{"formula": "tetragonal InGa4As5", "sg": "I-4m2, #119", "xc": "r2SCAN+rVV10", "formation energy [eV/atom]": -0.41}
{"formula": "orthorhombic Y2Sc6Sb7As", "sg": "Imm2, #44", "xc": "SevenNet-l3i5 (machine-learned potential)", "formation energy [eV/atom]": -1.04}
{"formula": "monoclinic In5NP3As", "sg": "Cm, #8", "xc": "PET-OMAD-S+D3(BJ) (machine-learned potential)", "formation energy [eV/atom]": -0.06}
{"formula": "rhombohedral CdInPS", "sg": "R3m, #160", "xc": "DFT-PBEsol", "formation energy [eV/atom]": -0.42}
{"formula": "triclinic Mg2CuAs2O8", "sg": "P-1, #2", "xc": "DFT-PBEsol", "formation energy [eV/atom]": -1.70}
{"formula": "tetragonal In2AsSb", "sg": "I-42d, #122", "xc": "DFT (LDA)", "formation energy [eV/atom]": -0.14}
{"formula": "hexagonal YSeF", "sg": "P6_3/mmc, #194", "xc": "r2SCAN+SOC", "formation energy [eV/atom]": -3.18}
{"formula": "orthorhombic Hf3TiAu4", "sg": "Fmm2, #42", "xc": "DFT (r2SCAN)", "formation energy [eV/atom]": -0.50}
{"formula": "rhombohedral LaPd2Ga", "sg": "R-3m, #166", "xc": "OFR2", "remark": "doubtful: it includes the strain energy of another functional's geometry", "formation energy [eV/atom]": -0.83}
{"formula": "orthorhombic BaAu2SiS2Se2", "sg": "P2_12_12, #18", "xc": "DFT (r2SCAN)", "formation energy [eV/atom]": -0.94}
{"formula": "BaAl2S4", "sg": "P4/nbm", "xc": "DFT (LDA)", "remark": "doubtful: it includes the strain energy of another functional's geometry", "formation energy [eV/atom]": -1.59}
{"formula": "rhombohedral Fe2Co2Ni", "sg": "R3m, #160", "xc": "MACE-MPA-0 (machine-learned potential)", "formation energy [eV/atom]": 0.05}
{"formula": "triclinic Be2GeSiAs3P", "sg": "P1, #1", "xc": "DFT (r2SCAN)", "formation energy [eV/atom]": -0.30}
{"formula": "Rb2AsOF5", "sg": "I4mm", "xc": "SevenNet-0 (machine-learned potential)", "formation energy [eV/atom]": -2.34}
{"formula": "orthorhombic Pt4NiAl5", "sg": "Cmmm, #65", "xc": "r2SCAN+rVV10", "formation energy [eV/atom]": -0.91}
{"formula": "monoclinic KNaLi4Ag2I8", "sg": "Cm, #8", "xc": "DFT (r2SCAN)", "formation energy [eV/atom]": -1.25}
{"formula": "orthorhombic Ni5SnAs2", "sg": "Immm, #71", "xc": "PET-OMat-S (machine-learned potential)", "formation energy [eV/atom]": -0.24}
{"formula": "monoclinic GaAlBAs3", "sg": "Cm, #8", "xc": "DFT (r2SCAN)", "formation energy [eV/atom]": -0.27}
{"formula": "cubic Nb6IrAu", "sg": "Pm-3, #200", "xc": "DFT (LDA)", "remark": "doubtful: it includes the strain energy of another functional's geometry", "formation energy [eV/atom]": -0.26}
{"formula": "rhombohedral Cs5CuSb2", "sg": "R-3m, #166", "xc": "TPSS", "remark": "doubtful: it includes the strain energy of another functional's geometry", "formation energy [eV/atom]": -0.34}
{"formula": "monoclinic InGaAl2P2Sb2", "sg": "Cm, #8", "xc": "DFT (r2SCAN)", "formation energy [eV/atom]": -0.31}
{"formula": "Sr3Mg3CdLa", "sg": "I4mm", "xc": "OFR2", "remark": "doubtful: it includes the strain energy of another functional's geometry", "formation energy [eV/atom]": -0.12}
{"formula": "tetragonal Y4Mn3Re3Ni2Si8", "sg": "I-42m, #121", "xc": "DFT-PBEsol", "formation energy [eV/atom]": -0.66}
{"formula": "Ag2CdSiS3Te", "sg": "Cm", "xc": "PET-OMat-S (machine-learned potential)", "formation energy [eV/atom]": -0.37}